When ordered K0.5Na0.5TaO3 (space group P4/mmm) (+1.2% biaxial strain in the (110) plane) is calculated with GGA-PBE, the energy relative to the unstrained cell is 3.983 meV/atom and the mean in-plane stress, positive in tension is 4.300 GPa.
We ran GGA-PBEsol on ordered Cd0.5Mg0.5Ga2O4 (space group F-43m) and found that its volume is 11 Å³/atom.
When PbSnCTe (space group R3m) is calculated with DFT-LDA, the lowest optical phonon at the zone centre (negative if imaginary) is 30.34 cm⁻¹.
We ran DFT-LDA on WSeTe (space group P63mc) (+2% uniaxial strain along [11-20], other dimensions held) and found that its hole mass (harmonic mean over directions) is 0.910 m_e.
We ran GGA-PBEsol on Sn4O7Te (space group Pmm2) and found that its density of states within about 0.4 eV of the Fermi level is 0.141 states/eV per atom.
When cadmium pyroantimonate (Cd2Sb2O7) (space group Fd-3m) is calculated with GGA-PBEsol, the Poisson's ratio (Hill average) is 0.284, the longitudinal speed of sound in a polycrystal is 6.366 km/s, the transverse speed of sound in a polycrystal is 3.498 km/s and the elastic Debye temperature is 500.1 K.
When HFeO2 (space group Cmcm) (started as C2/m) is calculated with SevenNet-l3i5 (machine-learned potential), the energy relative to the Pnma structure is 19.81 meV/atom.
When InGaSe2 (space group P-6m2) (+1.6% biaxial strain in the (0001) plane) is calculated with GLLB-SC, the hole mass (harmonic mean over directions) is 0.248 m_e.